First-principles data

compound, space group, case, theory, ⟨d_NN⟩ [Å], slab thickness between the outermost nuclei [Å], minimum atomic pair distance r_min [Å]
Ca3Ag2, P4/mbm, "(100) surface, 12.0 Å film", r2SCAN meta-GGA, 2.992, 10.63, 2.775
Hg3STe2, Imm2, "(010) surface, 13.4 Å film", r2SCAN meta-GGA, 2.646, 11.68, 2.507
Ga2Zn2Cu7, No. 44, "(010)-oriented surface, thickness t = 10.8 Å", r2SCAN meta-GGA, 2.453, 9.872, 2.408
magnesium indium selenide, No. 121, "(101)-oriented surface, thickness t = 10.3 Å", HSE06 hybrid DFT, 2.524, 9.416, 2.450